Simulation summary

| Crystal | Space group | System | Method | Remark | Result |
|---|---|---|---|---|---|
| PbSi5C6 | Pm, #6 | - | GGA-PBEsol | - | calculated maximum gap around the Fermi energy 0.610 eV; calculated HOMO-LUMO energy gap ΔE_HL 0.610 eV |
| Mg2Bi | Amm2, #38 | (010) surface, 7.1 Å thick film | r²SCAN | doubtful: it includes the strain energy of another functional's geometry | E_surf 0.46 J/m² |
| fluorite-type platinum dialuminide | Fm-3m, #225 | (111) surface, 3.4 Å thick film | PW91 | doubtful: it includes the strain energy of another functional's geometry | E_surf 1.10 J/m² |
| rock-salt lithium iodide | - | (001) surface, 11.8 Å thick film | GGA-PBEsol | - | E_surf 0.12 J/m² |